formula & space group & case & functional & remark & E$_{vac}$ − E$_{VBM}$ [eV] \\
\hline
bismuth oxide(010) surface & Pbcn & t$_{film}$ = 5.2 Å & DFT-PBEsol & - & 5.05 \\
AuKSe(100) surface & Cmcm & t$_{film}$ = 9.7 Å & HSE12s & - & 4.89 \\
TiS2I2 & C2/m & sheet, 1 layer & DFT (LDA) & - & 5.98 \\
ScSH & P-6m2 & (11-20) surface, 5.2 Å film & DFT-PBEsol & - & 4.56 \\
Zn$_3$S$_2$Se(110) surface & Cmc2$_1$ & t$_{film}$ = 11.3 Å & DFT-PBEsol & - & 5.97 \\
InSbSeTe$_2$ & R-3m & free-standing 2D crystal, 2-layer stack & PBEsol+D3 & - & 4.82 \\
TlMoOI$_4$ & C2 & free-standing 2D crystal, 1 layer thick & r²SCAN+rVV10 & not the ground state & 5.96 \\
AlGaBAs$_3$(100) surface & Imm2 & t$_{film}$ = 3.8 Å & DFT-PBEsol & - & 4.91 \\
molybdenum ditelluride & - & free-standing 2D crystal & DFT-r2SCAN & - & 5.05 \\
Mo$_2$WS$_5$Te & - & free-standing 2D crystal & DFT-PBEsol & doubtful & 5.26 \\
TiScLa$_2$O$_6$(010) surface & P2$_1$/c & t$_{film}$ = 8.5 Å & HSEsol & doubtful: this k-mesh is coarse for a metal & 3.72 \\
AlScN$_2$(11-20) surface & P3m1 & t$_{film}$ = 6.6 Å & DFT-r2SCAN & - & 4.73 \\
SnSe$_3$(100) surface & P2$_1$/m & t$_{film}$ = 16.8 Å & rev-vdW-DF2 & - & 4.71 \\
SrCu2SiS4 & I-42m & (100) surface, 6.1 Å film & DFT-r2SCAN & - & 5.03 \\
KCsC$_2$(010) surface & Pnma & t$_{film}$ = 11.7 Å & DFT-PBEsol & doubtful: the cell isn't fully relaxed & 3.38 \\
Al$_2$GaIn$_3$N$_6$(100) surface & C2 & t$_{film}$ = 9.9 Å & r²SCAN+D3(BJ) & - & 5.35 \\
CuRbCs$_4$Sb$_2$(11-20) surface & R-3m & t$_{film}$ = 12.7 Å & DFT-HSE06 & - & 2.23 \\
TiGeO$_4$ & - & (100) surface slab, ~9 Å thick, indexed on the ordered crystal's axes, outermost Ti replaced by Sn & DFT-r2SCAN & - & 6.77 \\
TcKO$_3$(001) surface & P2$_1$/m & t$_{film}$ = 6.5 Å & DFT-HSE06 & - & 4.67 \\
hexagonal BaBr2 & P-62m & (10-10) surface, 21.9 Å film & DFT-r2SCAN & - & 6.94 \\
Cd$_4$S$_3$Se(110) surface & Pmn2$_1$ & t$_{film}$ = 10.9 Å & WC & - & 5.97 \\
ZnCd$_2$Mg$_2$S$_5$(100) surface & Imm2 & t$_{film}$ = 6.0 Å & DFT-PBEsol & - & 5.88 \\
Mo$_2$FeKO$_8$(10-10) surface & P-3m1 & t$_{film}$ = 9.8 Å & vdW-DF2 & doubtful & 5.95 \\
La2YIn3Te6 & C2/m & (010) surface, 6.7 Å film & BEEF-vdW & - & 3.91 \\